Computed values

When an O2PdRh delafossite(01-12) slab is calculated with the study of adsorption in HSE06 (starting from r²SCAN's structures), the E_ads of CO (HSE06) is -1.617 eV.

We ran r²SCAN on Co2CuGe2 (Pmma) and found that its net magnetization is 0.2 μB per atom.

We ran r²SCAN on CoFeSn2 (P2/m) and found that its E_f is 0.1 eV atom⁻¹.

When Al16O40TcTi7 (Fmm2) is calculated with r²SCAN, the mean atomic volume is 10 A^3/atom.

When ThFeC (P42/mmc) is calculated with r²SCAN, the modulus of rigidity is 58 GPa and the elastic modulus is 152 GPa.

When BeS2Y4 (Cmcm) is calculated with r²SCAN, the density ρ is 4.32 g/cm³, the decomposition energy ΔEd (compound minus competing phases) is 51 meV atom⁻¹, the atomisation energy per atom is 5.03 eV atom⁻¹ and the DOS at the Fermi level is 0.58 per eV per atom.

We ran r²SCAN+U+rVV10 on USb2O6 (C2/m) and found that its density ρ is 7.26 g/cm³ and its decomposition energy ΔEd (compound minus competing phases) is 7 meV atom⁻¹.

We ran HSE on anorpiment (arsenic trisulfide) (P-1) and found that its calculated Eg^dir is 2.89 eV. In experiments on As2S3 (phase not stated), the smallest direct gap is 2.9 eV (single crystal, optical absorption and reflectivity).

We ran r²SCAN on Cu2Pt3Sr (P6/mmm) and found that its modulus of rigidity is 67 GPa and its elastic modulus is 175 GPa.

We ran DD-RSH-CAM with spin-orbit coupling on SnB4O7 (Pmn21) and found that its calculated bandgap is 5.8 eV.

When InS3Sm (R3c) is calculated with r²SCAN+rVV10, the compression modulus is 72 GPa.

When LaPd6Si4 (P-6m2) is calculated with r²SCAN, the compression modulus is 165 GPa.

When Pt2Si3 (P6_3/mmc) is calculated with PBEsol, harmonic, the lowest Γ-point optical phonon frequency (PBEsol, negative if imaginary) is -21 cm^-1, the GGA-PBEsol frequency of the top Gamma-point phonon excluding the LO shift is 347 cm^-1, the minimum phonon wavenumber over wave vectors that double the unit cell (DFT-PBEsol, negative when imaginary) is -23 cm^-1, the largest imaginary phonon frequency from PBEsol (shown as negative, 0 if none) is -23 cm^-1 and the maximum phonon frequency (PBEsol) is 406 cm^-1.

When AlGdNi2 (P6_3/mmc) is calculated with r²SCAN, the maximum local moment m_max is 7.05 μ_B, the magnetization is 0.00 T, the abs((N_↑ − N_↓)/(N_↑ + N_↓)) at EF is 0.00 % and the energy of the lowest non-ferromagnetic order relative to the ferromagnetic state is -9 meV per magnetic atom.

When Bi6O12W (R-3) is calculated with r²SCAN+rVV10, the E_f is -1.6 eV atom⁻¹.

When an In4Rh2Sc5(021) slab (Pbam) is calculated with r²SCAN, the γ_surf is 1.4 J/m^2.